DFT results

Crystal & Space group & Case & Method & Remark & Result \\
\hline
TiN (100), bare & - & MoCl5 adsorbed on a full inhibitor layer of acetic acid (bound by AcOH → C2H3O2* + ½ H2; 5.6 per nm²), 1.78 nm² supercell & transition-state theory on optB88-vdW//r²SCAN+rVV10 & not checked against measurements; each molecule is taken to wait as the bound ion; the adsorbed precursor is ionized, so this holds only at about one per cell; with estimated vibrations & Arrhenius activation energy of molecular desorption (400 °C) 1.59 eV; log10 of the rate constant of molecular desorption in s⁻¹ (250 °C) 1.5; log10 of the rate constant of molecular desorption in s⁻¹ (400 °C) 5.0; log10 of the rate constant of molecular desorption in s⁻¹ (550 °C) 7.1 \\
AlN & P63mc & recoiling N atom, wurtzite structure, bonded to 4 Al, 192-atom cell at 0 K, kicked about 3° off the line of one of its bonds, towards that neighbour, 3° from pointing at a bonded neighbour, 71° from the c axis, on a line that passes 0.1 Å from the Al atom 1.9 Å ahead & r²SCAN molecular dynamics & not checked against measurements; from the kinematics of one head-on collision with a free atom & minimum Xe ion energy to give the threshold recoil (for any lasting damage) 107 eV; minimum electron energy to give the threshold recoil (for any lasting damage) 200 keV \\
gaseous TiF2Cl2 & - & name: dichlorodifluorotitanium & r²SCAN-D4//ωB97X-D3(BJ) & not checked against measurements & adiabatic ionization energy 11.40 eV; vertical electron affinity 1.30 eV; adiabatic electron affinity 2.00 eV; anion vertical detachment energy 2.55 eV \\
a shorted capacitor of wurtzite Al0.67Sc0.33N (0001) between Al(111) electrodes & - & 8 cation planes thick, ordered alloy with zigzag chains of the rarer cation, fcc Al strained to fit the film, abrupt single-domain model, with 1/3 N added for each outermost cation at its top interface, polarized toward the top interface & LDA on r²SCAN+rVV10 geometries & not checked against measurements; an electrode reconstructed & out-of-plane electric field in the film (negative if it opposes the polarization) -0.1 MV/cm \\
the reaction cyclo[C(CH2)CHCHCHCH]* → cyclo[C(CH)CHCHCHCH]* + H* on Ni-terminated δ-Ni2Si(100) (axes b < a < c) & - & - & RPBE//rev-vdW-DF2 & not checked against measurements & reaction energy (each species adsorbed separately) 0.65 eV \\
intermediate of the gas-phase ligand exchange Nb((CH3)3CN)(N(CH3)2)3 + SiH2Cl2 → Nb((CH3)3CN)(N(CH3)2)2Cl + SiH2ClN(CH3)2 & - & singlet, containing both reactant and product bonds, off the reaction pathway & r²SCAN-D4//ωB97X-D3(BJ) & not checked against measurements & enthalpy at 298 K relative to the separated reactants -37.0 kJ/mol \\
am-SiO$_2$ with a surface OH concentration of 4.1 per nm² & - & C atom (bonded to H, O and 2 C) of intact adsorbed AlMe2(OiPr), coverage = 0.69/nm2 & r²SCAN on r²SCAN+rVV10 geometries & one small patch, and a learned potential made the glass; the surface is metastable, as it has a lower form; at best metastable, as a reacted form is lower & Bader charge of C (ground state) 0.50 e; Bader charge of C (with the core hole, counting its charge) -0.57 e; adsorbate's gain of Bader electrons with the core hole (which overstates the charge transfer) 0.11 \\
polar o-HfO$_2$ with 6.25% of the cations replaced by Ca and 3.12% of the O sites left vacant as compensation & - & zero stress, one Hf$_{30}$Ca$_2$O$_{62}$ SQS supercell, coherent switching path through the t-phase & r2SCAN meta-GGA & the same calculation in r2SCAN+rVV10 missed its lab check; the tetragonal structure is distorted; real films switch at far lower fields & intrinsic coercive field from the path's steepest slope (forward) 15.2 MV/cm; intrinsic coercive field from the path's steepest slope (backward) 9.4 MV/cm \\
gaseous IrI & - & name: iridium monoiodide & CCSD(T)//ωB97X-D3(BJ) & not checked against measurements; a ground state's spin is unsure & adiabatic electron affinity 2.02 eV \\
4H-SiC & P6$_3$mc, #186 & manganese dopant on a silicon site, ground-state structure at each charge state q & DD-r²SCAN & not checked against measurements & lowest principal value of the elastic dipole (positive if it expands the crystal) (charge +1, Fermi level at the valence band top) -0.8 eV; middle principal value of the elastic dipole (positive if it expands the crystal) (charge +1, Fermi level at the valence band top) 3.6 eV; highest principal value of the elastic dipole (positive if it expands the crystal) (charge +1, Fermi level at the valence band top) 3.6 eV \\
hydroxylated ($\bar{1}$11) surface of monoclinic ZrO$_2$, with 4.5 bridging OH groups per nm² & - & reaction Ru(chd)(CO)3 → RuC9H8O3* (in which its C bonds to the surface's O; Ru(chd)(CO)3 = tricarbonyl(1,3-cyclohexadiene)ruthenium), supercell area 1.33 nm², p$_{gas}$ = 10 Pa & transition-state theory on HSE06-D3(BJ)//r²SCAN+rVV10 & r2SCAN+rVV10 missed its lab check on sticking probabilities; the product can fall back, so it assumes a further step that takes 1 s; with estimated vibrations & log10 of the net rate per site in s⁻¹, ignoring competing reactions (150 °C) -8.0; log10 of the net rate per site in s⁻¹, ignoring competing reactions (250 °C) -9.6; log10 of the net rate per site in s⁻¹, ignoring competing reactions (350 °C) -10.7; log10 of the net rate per site in s⁻¹, ignoring competing reactions (450 °C) -11.4 \\
Langmuir–Hinshelwood step RhF$_6$* + BH$_2$* → RhF$_5$* + BH$_2$F* on Rh(111) & - & - & RPBE//rev-vdW-DF2 & further bonds break past the saddle & activation barrier from the separately adsorbed reactants 0.45 eV \\
otherwise clean Si(001)-(2×1) surface & - & band of the Ge-Cl stretch of Cl bonded to Ge (one mode per cell) at the reacting site before the step Cl* + H* → HCl(g) (at the two atoms of one dimer (Ge-Cl and Ge-H)), cell area 2.4 nm² & GGA-PBEsol & - & mean length of the stretching bonds 2.189 Å \\
pristine anatase TiO$_2$(101) & - & reaction Ti(OCH3)* + CH3OH(g) → Ti(OCH3)2* + H* (on O) at a top Ti atom (originally bonded to 5 O), 1.55 nm² surface cell & HSE06-D3(BJ)//r²SCAN+rVV10 & not checked against measurements & reaction energy of the ligand's uptake -1.21 eV \\
wurtzite ZnO & P6$_3$mc, #186 & arsenic dopant on an oxygen site, charge state 0, 1 unpaired electron, defect density 1e20 cm⁻³, isotropic average & r²SCAN + T-matrix and Boltzmann transport & this method missed its lab check; leaves out scattering by the defect's spin or reorientation & lattice thermal conductivity at 200 K 33.7 W/(m K); lattice thermal conductivity at 400 K 19.2 W/(m K); lattice thermal conductivity at 600 K 13.3 W/(m K) \\
CH$_3$N(CH$_3$)CHC on the Al/Ni-terminated (110) surface of NiAl & - & - & rev-vdW-DF2 & this method missed its lab check & formation energy (against CH4(g), NH3(g) and H2(g)) 4.05 eV \\